Compound & Symmetry & Functional & Mean Bader basin volume (Cu) [Å³] & Mean Bader basin volume (Zn) [Å³] & Mean Bader basin volume (P) [Å³] \\
\hline
CuZnP & P3m1 & r²SCAN & 12.5 & 13.5 & 20.5 \\